* amorphous HfO₂ surface with an OH density of 6.7 nm⁻², reaction HfCp2Cl2 → Hf(C5H5)2Cl* + Cl* (HfCp2Cl2 = dichlorobis(cyclopentadienyl)hafnium), 1.19 nm² cell, gas at 10 Pa: transition-state theory on r²SCAN+rVV10 (remark: this method missed its lab check on sticking probabilities; a lower path may exist; one patch of a glass that a learned potential made) log10 A (s⁻¹), reaction from the adsorbed state, 250 °C 11.7, decadic logarithm of the rate coefficient in s⁻¹ for reaction out of the adsorbed state at 250 °C 6.2
* amorphous Al2O3 with 7.2 OH per nm², reaction O-H* + Mo(PhEt)2 → O-Mo(PhEt)(PhEt·H)* (Mo(PhEt)2 = bis(ethylbenzene)molybdenum) at a full inhibitor layer of acetylacetone (enol) (bound by Hacac + OH* → C5H7O2* + H2O; 3.6 per nm²), less one molecule per cell,, 1.11 nm² cell, gas at 10 Pa: transition-state theory on r²SCAN+rVV10 (remark: not checked against measurements; a lower path may exist; an unconfirmed saddle; crowded by its periodic images; one patch of a glass that a learned potential made; the slab has a lower form; with estimated vibrations) log10 A (s⁻¹), reaction from the adsorbed state, 250 °C 12.2, decadic logarithm of the rate coefficient in s⁻¹ for reaction out of the adsorbed state at 250 °C -17.4